Calculated properties

With r2SCAN+rVV10, we obtain for C10H12FeN6O2PdS4 [P-1, triclinic] a C44 of 18.7 GPa, a C55 of 3.6 GPa, a C66 of 7.1 GPa, a C14 of -0.2 GPa, a C15 of -2.6 GPa and a C16 of -0.2 GPa. Calculations on Na2ZnSbH [P21/m, monoclinic] with DFT (r2SCAN) yield a magnitude of e²qQ/h at the Sb site of 118 MHz, a maximum antimony nuclear quadrupole resonance (NQR) frequency of 34.7 MHz, a hydrogen electric field gradient (V_zz) of 0.87 ×10²¹ V/m², an EFG asymmetry parameter η at the H site of 0.03, a magnitude of e²qQ/h at the H site of 0.060 MHz and a maximum hydrogen nuclear quadrupole resonance (NQR) frequency of 0.045 MHz. With DFT (r2SCAN), we obtain for Li2Mg2IrAuIn2 [P-4m2, tetragonal] a ΔE_f of -0.5 eV/atom. With DFT (r2SCAN), we obtain for the Ca-Rh-Ga-Sn compound Ca2Rh4GaSn3 [P-4m2, tetragonal] a modulus of elasticity in shear of 24.4 GPa, an E-modulus of 68.0 GPa, a Poisson's coefficient ν of 0.39, a volumetric mass density of 7.42 g/cm³, a bulk modulus under hydrostatic loading of 106 GPa and a universal anisotropy index (5G_V/G_R + K_V/K_R − 6) of 0.45. With DFT (r2SCAN), we obtain for double perovskite Sr2EuSbO6 a Bader volume averaged over Sr sites of 16.8 Å^3, a Bader volume averaged over Eu sites of 14.6 Å^3, a Bader volume averaged over Sb sites of 8.9 Å^3 and a Bader volume averaged over O sites of 14.5 Å^3. With DFT (r2SCAN), we obtain for Sr3Ga2Ge3 [Cmcm] a colour parameter L* of 74, a CIELAB red-green coordinate a* of -1, a CIE b* of -4 and a CIELAB chroma C* of 4. Calculations on Ba6Sb3O [Cmc21] with r2SCAN+rVV10 yield an incompressibility of 25 GPa. Calculations on SrCaPdZn [R3m] with r2SCAN+rVV10 yield a colour parameter L* of 84, a CIELAB red-green coordinate a* of -2, a CIE b* of 11 and a CIELAB chroma C* of 12. With DFT (r2SCAN), we obtain for the Mg-Ag-Sn compound Mg2Ag7Sn2 [C2/m, monoclinic] a σ_abs/V for a small spherical nanoparticle in water at λ = 400–700 nm of 15 μm²/μm³ and a σ_abs/V for a small spherical nanoparticle in water at λ = 700–1350 nm of 4.0 μm²/μm³. Calculations on Ba2GaAsN [P21/m, monoclinic] with r2SCAN+rVV10 yield a mean Bader effective charge Q_B of Ba of 1.27 e, a mean Bader effective charge Q_B of Ga of 0.41 e, a mean Bader effective charge Q_B of As of -1.26 e and a mean Bader effective charge Q_B of N of -1.69 e. Calculations on the Mg-Ir-Au-Zn compound MgIrAuZn [Pmmm, orthorhombic] with DFT (r2SCAN) yield a magnitude of e²qQ/h at the Zn site of 13.6 MHz and a maximum zinc nuclear quadrupole resonance (NQR) frequency of 3.99 MHz. With r2SCAN+rVV10, we obtain for the 121Sb Mössbauer spectrum of Na2CaMgSb2 [Pmc21] an average isomer shift relative to InSb of 1.42 mm/s.